Computed values

At the r2SCAN level, a (11-20)-oriented surface of Mn<sub>6</sub>Si<sub>2</sub>B (P-62m) shows a surface energy of 1.94 J/m². At the r2SCAN level, LiMoO3 (R3c) shows a formation energy from the elements of -2.19 eV/atom. At the HSE06 level, Na<sub>4</sub>Mn<sub>2</sub>Sc<sub>3</sub>RhO<sub>10</sub> (P3m1) shows a calculated minimum direct energy gap of 2.60 eV, a crystallographic density D<sub>x</sub> of 4.25 g/cc and a ΔE vs. competing phases of 46 meV/atom. At the r²SCAN+rVV10 level, Ti<sub>3</sub>NbAs<sub>5</sub> (Cm) (remark: the magnetic order is undecided) shows a largest site-resolved magnetic moment of 0.22 μB, a μ_0M_s of 0.01 T, a modulus of the electron spin polarization P(E<sub>F</sub>) of 2 % and a lowest energy among non-FM spin configurations, referenced to FM of 2 meV per magnetic atom. According to HSE06, Pb<sub>2</sub>PoS (R-3m) (remark: without spin-orbit coupling) has a calculated band gap of 0.68 eV. At the r²SCAN+rVV10 level, (BF3)(PF3) (P212121) shows a calculated band gap of 6.49 eV. According to r2SCAN, TiRu<sub>2</sub>O<sub>6</sub> (C2/m) has a crystallographic density D<sub>x</sub> of 6.22 g/cc, a ΔE vs. competing phases of 105 meV/atom, a cohesive energy of the solid of 5.61 eV/atom and a total DOS at the Fermi energy of 0.17 per eV per atom. At the B3LYP level, Ca<sub>3</sub>TbAlTi<sub>3</sub>O<sub>12</sub> (Ia-3) shows a formation energy from the elements of -3.48 eV/atom.